Computed values

- V3CP in Cmcm: DFT (r2SCAN) lattice parameter a 3.111 angstrom, length of lattice vector b 9.626 angstrom, lattice parameter c 7.485 angstrom, theoretical density 5.801 g/cm³, mean NN distance 2.085 angstrom